r2SCAN with HSE06 band edges run on ZrGe2/Ga2AsP(110) stack (remark: this method failed a lab check: a barrier's change between two contacts on one III–V crystal; this method failed a lab check: a barrier's change between two nitrides or other such compounds on Si or Ge) finished: n-type Schottky barrier height = 1.00 eV, p-type Schottky barrier height = 0.81 eV
r2SCAN+rVV10 with HSE06 band edges run on orthorhombic Ca2Si(001) with a tetragonal CoSn2(110) overlayer (remark: this method failed a lab check: a barrier's change between two metals on one substrate) finished: n-type Schottky barrier height = 0.40 eV, p-type Schottky barrier height = 0.28 eV
r2SCAN+rVV10 with HSE06 band edges run on matlockite-type LaOBr(001) covered by Pt(111) finished: n-type Schottky barrier height = 2.22 eV
r2SCAN+rVV10 with HSE06 band edges run on Re(0001) on YOF(0001) (rhombohedral oxyfluoride structure) finished: n-type Schottky barrier height = 3.04 eV
r2SCAN+rVV10 with HSE06 band edges run on cubic C(111) with a trigonal Ti6O(0001) overlayer (remark: this method failed a lab check: a barrier's change between two metals on one substrate) finished: n-type Schottky barrier height = 4.17 eV, p-type Schottky barrier height = 1.13 eV
r2SCAN+rVV10 with HSE06 band edges run on NbN(100)/single-layer GaSe (remark: this method failed a lab check: a barrier's change between two contacts, against spectra) finished: n-type Schottky barrier height = 0.32 eV, p-type Schottky barrier height = 2.668 eV
r2SCAN with HSE06 band edges run on HfB2/Ge(110) stack (remark: this method failed its lab check) finished: n-type Schottky barrier height = 0.39 eV, p-type Schottky barrier height = 0.26 eV
r2SCAN with HSE06 band edges run on V2AlC/β-Ga2O3(100) stack (remark: this method failed its lab check) finished: n-type Schottky barrier height = 0.04 eV, p-type Schottky barrier height = 4.14 eV
r2SCAN with HSE06 band edges run on Pt2Si/AlN(000-1) stack (remark: this method failed its lab check) finished: n-type Schottky barrier height = 2.27 eV, p-type Schottky barrier height = 3.33 eV
r2SCAN with HSE06 band edges run on CoSn2/Ge(111) stack (remark: this method failed its lab check) finished: n-type Schottky barrier height = 0.70 eV, p-type Schottky barrier height = -0.05 eV
r2SCAN+rVV10 with HSE06 band edges run on Hf-terminated orthorhombic perovskite-type SrHfO3(010) covered by Cr(110) finished: n-type Schottky barrier height = 1.90 eV
r2SCAN+rVV10 with HSE06 band edges run on cubic CoAl2O4(100) with a fcc Co(100) overlayer (remark: this method failed a lab check: a barrier's change between two metals on one substrate) finished: n-type Schottky barrier height = 2.92 eV, p-type Schottky barrier height = 2.17 eV